tBuOH adsorbed on bare cubic TaN(100), distorted, associative (non-dissociative) adsorption at 0.65 nm⁻² by r2SCAN+rVV10 (remark: the thin slab distorts; the surface is metastable, as it has a lower form) => adsorbate net charge from Bader analysis -0.02 e, adsorption-induced work function change -0.69 eV
4H-SiC, oxygen–vacancy defect pair (O_{C}–V_{Si}), 4H polytype, charge -2, on the Si site with 4 C at 1.88 to 1.89 Å and the C site with 4 Si at 1.88 to 1.90 Å, atom: O with 3 Si at 1.83 Å, part of the defect by PBEsol ΔSCF on r2SCAN geometries (remark: such values missed their lab check) => O 1s binding energy minus that of oxygen substituting for carbon in charge state +2 -1.72 eV
clean Cu(111) vs. methylated amorphous SiO2 as a proxy for SiOCH, with Si-CH3 and OH densities of 2.8 and 1.4 nm⁻², initial uptake of RuO4 after the inhibitor hexanethiol (100 Pa; a full layer wherever it stays), precursor gas at 10 Pa by transition-state theory on rev-vdW-DF2//r2SCAN+rVV10 (no better than guessing on published processes) (remark: this method missed its lab check on sticking probabilities; first steps on ideal surfaces, not a film's selectivity; one patch of a glass that a learned potential made; the slab may have a lower form; this approach missed its lab check on selectivity; uptake on Cu(111) is rough; uptake on SiOCH may be too low) => log10 of the relative uptake rate on Cu(111) versus SiOCH at 150 °C -5.6, log10 of the relative uptake rate on Cu(111) versus SiOCH at 250 °C -4.4
Ru_Si defect 1.4 Å beneath the Si-terminated MnP-type RhSi(011) surface, unit cell with b < a < c by rev-vdW-DF2 => Ru z-coordinate relative to the top atoms of the clean slab (positive towards vacuum) -1.40 Å, Ru displacement from the ideal lattice site 0.40 Å, closest ruthenium–silicon contact distance 2.34 Å, closest ruthenium–rhodium contact distance 2.47 Å, Bader charge on Ru -0.13 e, maximum displacement of the host atoms 0.51 Å
neutral He atom interacting with a neutral Pd atom in vacuum, lowest electronic state found, head-on collision, vs. center-of-mass energy by scalar-relativistic LDA (remark: not checked against measurements) => turning-point distance for a collision energy of 1 eV 1.379 Å, turning-point distance for a collision energy of 3 eV 1.240 Å, turning-point distance for a collision energy of 10 eV 1.046 Å, turning-point distance for a collision energy of 30 eV 0.844 Å, turning-point distance for a collision energy of 100 eV 0.619 Å, turning-point distance for a collision energy of 300 eV 0.440 Å
β-Si3N4, carbon–oxygen defect pair (C_{Si}–O_{N}), charge 0, spin 1/2, on the N site with 3 Si at a mean 1.73 Å, about Cs symmetry, nucleus: Si with 4 N at 1.73 to 1.78 Å, 2.9 Å from the atom with the most spin, mean of 2 alike by DD-PBE0 on HSE06 geometries => Voronoi spin population of the atom 0.024 electrons
a-InGaZnO (In:Ga:Zn = 1:1:4), O atom (neighbours Zn at 1.95 Å (which has 4 O), In at 2.11 Å (5 O), In at 2.18 Å (5 O), Zn at 2.21 Å (5 O); 2.82 Å from the defect) at an O vacancy (charge +2; the missing O was bonded to 1 In and 3 Zn; nearest metals Zn at 2.4 Å, Zn at 2.4 Å, Zn at 2.4 Å, In at 2.6 Å and Zn at 3.1 Å) by r2SCAN with a full core hole (remark: such values missed their lab check; a learned potential made the glass; includes a lasting rearrangement of the glass) => O K-edge XAS onset shift vs. the same atom in the defect-free structure -0.53 eV, O K-edge XAS spectral centroid relative to that of the same atom in the absence of the defect 0.03 eV
Cl-terminated Si0.5Ge0.5(001)-(2×1) at the in-plane lattice parameter of Si (−2.0% strain), reaction SiCl2(g) + Cl* → SiCl3* (insertion in a surface bond) at a surface Si atom, 2.36 nm² surface cell by transition-state theory on rev-vdW-DF2//r2SCAN+rVV10 (remark: not checked against measurements; one random arrangement of the alloy) => log10 r (r in s⁻¹ per free site), from the gas phase at 1 Torr and 400 °C -0.3, log10 r (r in s⁻¹ per free site), from the gas phase at 1 Torr and 600 °C 0.1, log10 r (r in s⁻¹ per free site), from the gas phase at 1 Torr and 800 °C 0.4, log10 r (r in s⁻¹ per free site), from the gas phase at 1 Torr and 1000 °C 0.6, lg(k/s⁻¹), adsorbed state → TS, at 400 °C 8.8, lg(k/s⁻¹), adsorbed state → TS, at 600 °C 9.4
ZnInGaO4 (space group R3m), platinum incorporated on the gallium sublattice, Δμ_i = 0 for all elements, relative to the elemental phases by r2SCAN with HSE06 band edges (remark: not checked against measurements) => defect formation energy with E_F halfway between the VBM and CBM 5.70 eV, ground-state defect charge for E_F − E_V = E_g/2 0.00 e
dissociation of adsorbed IrH into adsorbed Ir and H on Ir(111) by harmonic transition-state theory on r2SCAN+rVV10//rev-vdW-DF2 (remark: the same calculation in rev-vdW-DF2 missed its lab check on barriers) => log10 of the forward rate coefficient in s⁻¹ at 200 °C 8.8, log10 of the forward rate coefficient in s⁻¹ at 300 °C 9.6, log10 of the forward rate coefficient in s⁻¹ at 400 °C 10.1, log10 of the site-normalized backward rate constant in s⁻¹ at unit coverages, 300 °C 10.5
TaN(001)/a-HfO2/TaN(001) MIM structure, N atom (bonded to 5 Ta at 2.22 to 2.45 Å and 1 Hf at 2.36 Å; in the electrode's outer plane) in a stack by r2SCAN ΔSCF (remark: atoms' shifts narrowly missed their lab check; one small model of the interface) => BE(N 1s) from the Fermi level after calibration against a single measured line 397.48 eV, E_B(N 1s) − mean E_B(N 1s, electrode interior) -0.40 eV
SiCl4* → SiCl3* + Cl* on Cu(111) by RPBE//rev-vdW-DF2 (remark: not checked against measurements) => Δ_rE for separately adsorbed species -0.15 eV
HfO2/SiO2 on Si(001), O atom (bonded to 1 Si at 1.66 Å and 1 P at 1.66 Å with an angle of 148°; bonded to the added P; 0.1 Å into the Si from the Si/SiO2 interface at the channel's upper face) at a Si dangling bond (backed by two Si and one O) with P in place of the Si (charge 0; 0.5 Å into the Si from the Si/SiO2 interface at the channel's upper face) in a stack by r2SCAN ΔSCF on HSE06 geometries (remark: atoms' shifts narrowly missed their lab check; one small model of the interface) => O 1s binding energy shift with respect to the same atom without the defect 0.12 eV
non-crystalline Y2O3, reaction Y-O + HF → Y-F + H-O of one molecule with one Y-O bond, one typical site: 2.19 Å bond, attacked Y with 6 O neighbors, leaving O with 4 Y neighbors, angles to the bond 107°, 110° and 133° by r2SCAN on r2SCAN+rVV10 geometries (remark: the same calculation in r2SCAN+rVV10 missed its lab check on reaction energies; a learned potential made the glass; other bonds change too; the search is unsure in glasses with a metal; the molecule falls apart with no barrier; the attacked bond doesn't fully break) => net reaction energy E_rxn (reference: molecule in vacuum and empty glass matrix, negative values favorable) -1.14 eV
Heusler MgNi2In by PBEsol (remark: not checked against measurements) => (ħω_p)² 43.7 eV²
zinc blende AlN with B on 16.7% of the cation sites, stress-free, one quasi-random Al40B8N48 cell by PBEsol (remark: not checked against measurements) => total energy relative to the wurtzite structure 66.7 meV per formula unit